## threefold-coordinated N with a dangling bond (bonded to three Ga) near SiO2/Al0.25Ga0.75N interfaces on polar Al0.25Ga0.75N faces, 0.9 Å into the Al0.25Ga0.75N from interface 2, the N face, (000-1), of Al0.25Ga0.75N against SiO2, total charge 0, reaction: N-H + H′2 → N-H′ + HH′
RPBE results
remark: one path at one site in one model; not checked against measurements
energy of the initial state with respect to a lone neutral passivated site and a free H2 molecule: 0.18 eV
TS energy vs. isolated neutral passivated site + H2(g): 2.84 eV
energy of the final state with respect to the neutral passivated site alone and a free H2 molecule: 0.18 eV